- KAgTe (P6$_{3}$/mmc, hexagonal): r2SCAN+rVV10 bulk elastic modulus 29 GPa
- TiVTc4 (P4/mmm): DFT (PBEsol) bulk elastic modulus 273 GPa
- RbBC4N4 (I41/a): DFT (r2SCAN) bulk elastic modulus 11 GPa
- Ba$_{3}$Lu$_{2}$Mg$_{2}$Zn$_{3}$O$_{11}$ (F$\bar{4}$3m, cubic): DFT (r2SCAN) bulk elastic modulus 107 GPa
- RaSiI (I$\bar{4}$, tetragonal): DFT (r2SCAN) bulk elastic modulus 13 GPa
- bcc Nb: DFT (r2SCAN) bulk elastic modulus 176 GPa [measured: bulk modulus 168 GPa (adiabatic)]
- LiSr2AlSn2 (Ibam): DFT (PBEsol) bulk elastic modulus 38 GPa
- DyTaN2 (Pnma): DFT (r2SCAN) bulk elastic modulus 236 GPa
- Au (I$\bar{4}$3d, cubic): DFT (r2SCAN) bulk elastic modulus 136 GPa [measured: Au (Fm-3m): bulk modulus 166 GPa (approximate)]
- KBa$_{3}$VAs$_{4}$ (P$\bar{4}$3n, cubic): DFT (r2SCAN) bulk elastic modulus 36 GPa
- KBiTi2O6 (Pma2): DFT (r2SCAN) bulk elastic modulus 62 GPa
- WRuOs (Cmcm, orthorhombic): DFT (r2SCAN) bulk elastic modulus 352 GPa